r²SCAN-D4//ωB97X-D3(BJ) predicts that the electron-induced loss of a singly charged hydrogen cation from gas-phase GaH3(PH3) leaving neutral GaH2(PH3) and 2 free electrons (remark: not checked against measurements) has a minimum energy thermochemically required for the reaction at 0 K of 16.89 eV.
RPBE-D3//r²SCAN+rVV10 predicts that SiH3(NMe2) adsorbed on Ge(100)-(2×1), with one OH and one H on each dimer, and every OH on the same side of the row (coverage 0.78 per nm², intact) (remark: not checked against measurements; at best metastable, as a reacted form is lower in r2SCAN+rVV10) has an adsorption energy, defined as E(adsorbate/surface) − E(surface) − E(free adsorbate) of -0.52 eV.
a collision-limit estimate on ωB97M-V//PBE0-D3(BJ) gives the gas-phase reaction Li(dmp) → Li + dmp (dmp: 3-dimethylaminopropyl) (remark: not checked against measurements) an upper-limit estimate of log10(k_∞ / s⁻¹) at T = 200 °C of -9.9, an upper-limit estimate of log10(k_∞ / s⁻¹) at T = 300 °C of -5.1 and an upper-limit estimate of log10(k_∞ / s⁻¹) at T = 400 °C of -1.8.
ωB97X-D3(BJ) gives gaseous InBr3(thf)⁺ (doublet, cation of: tribromo(tetrahydrofuran)indium) a shortest center-to-ligand In-Br distance of 2.381 angstrom, a longest centre–ligand distance r_max(In–Br) of 2.523 angstrom, an In–O distance of 2.118 angstrom, a smallest bromine–indium–bromine angle of 71 degrees, a max. bond angle Br-In-Br of 133 degrees and a smallest Br–In–O bond angle of 102 degrees.
DFT-r2SCAN gives an In atom (neighbours O at 2.10, 2.13, 2.14, 2.28 and 2.37 Å; H at 1.91 Å; nearest metal Ga at 3.04 Å; 1.91 Å from the defect) at an O vacancy holding one H (charge -1; as H on metal; the missing O was bonded to 3 In and 1 Zn; nearest metals In at 2.2 Å, In at 2.2 Å, Zn at 2.3 Å, In at 2.3 Å and Ga at 3.2 Å) in amorphous InGaZnO_x (In/Ga/Zn molar ratio 4/2/3) (remark: such values missed their lab check, which had only other elements; a learned potential made the glass; it may ionize in a larger cell; metals trap two of the electrons, and in HSE06 such forms are almost never as stable as charge +1) a ¹¹⁵In nuclear quadrupole coupling constant (C_Q) of 185 MHz and a quadrupolar asymmetry parameter η_Q of 0.50.
rev-vdW-DF2 gives the band of the O-H stretch of hydrogen-bonded OH bonded to two Hf (the higher in wavenumber of 2 such; one mode per cell) at the reacting site after the step O-H* + WF6 → O-WF5* + HF on hydroxylated m-HfO2(-111) (2.3 terminal OH and 2.3 μ-OH per nm²) (1.3 nm² cell) (remark: the product may have lower forms) a mean length of the bonds involved in the stretch of 0.985 angstrom.
DFT-HSE06 gives Al on Ba's site in rhombohedral BaTiO3 [R3m] (with the pure elements as reservoirs) (remark: not checked against measurements) a ΔH_f (E_F = E_VBM + E_g/2) of 1.79 eV, a favoured charge state with the Fermi energy at the middle of the band gap of 1 e and an E_f(q = +1, E_F = E_VBM) of -0.35 eV.
scalar-relativistic r²SCAN gives the Li + B system (two neutral atoms in free space) (lowest electronic state found, classical scattering by the repulsive part of the potential, B striking Li at rest, by laboratory energy) (remark: not checked against measurements) a −(1/N)(dE/dx)_n at E = 256 eV of 88.4 eV Å², a −(1/N)(dE/dx)_n at E = 767 eV of 110 eV Å², a −(1/N)(dE/dx)_n at E = 2558 eV of 105 eV Å² and a −(1/N)(dE/dx)_n at E = 7673 eV of 76.2 eV Å².
r²SCAN+rVV10 gives the reaction Sb (second layer) + Si (top layer) → Sb (top layer) + Si (second layer) (direct exchange between the top two layers; the two bonded atoms swap places directly, with no adatom or vacancy to help) on clean strained Si(001)-(2×1), ε_∥ = +1.5% (2.44 nm² cell) (remark: a bare dimer is flat rather than buckled in some state; on this stretched face a flat dimer may be lower) a ZPE contribution to the reaction energy ΔE of 0.02 eV.
harmonic transition-state theory on rev-vdW-DF2 predicts that the decomposition of chemisorbed or physisorbed AlH2(CH2CHCH2) to surface-bound AlH(CH2CHCH2) and H on Al/Ir-terminated IrAl(110) (remark: this method missed its lab check on barriers) has a log10 of the reverse rate constant in s⁻¹ at 300 °C, per site at unit coverages of 11.6 and a log10 of the reaction probability per incident gas molecule at 300 °C of 0.0.
r²SCAN+rVV10 predicts that Ti(NEtMe)4 adsorbed on hydroxylated α-Al2O3(0001), with 15.3 bridging OH per nm² (coverage 0.73 per nm², intact) has an E_def(surface) of 0.05 eV, an adsorbate distortion energy of 0.17 eV, an interaction energy (E_int) of the distorted fragments, adsorbate and surface of -1.23 eV and a ΔE_c,nl on adsorption (nonlocal dispersion term) of -0.80 eV.
ωB97X-D3(BJ) gives the gas-phase reaction Al(CH3)3 + cyclo[NHSiH2NHSiH2] → Al(cyclo[NSiH2NHSiH2])(CH3)2 + CH4 (second reactant: a molecular model of a silazane ring of two Si; surface modeled: silicon nitride) a length of the new aluminum–nitrogen bond in the first reaction product of 1.78 angstrom, a MBO(Al–N) for the new bond in the first product of 1.10, a q_Hirshfeld(Al) in product 1 of 0.61 e, a length of the new hydrogen–carbon bond in the second reaction product of 1.10 angstrom and a MBO(H–C) for the new bond in the second product of 1.00.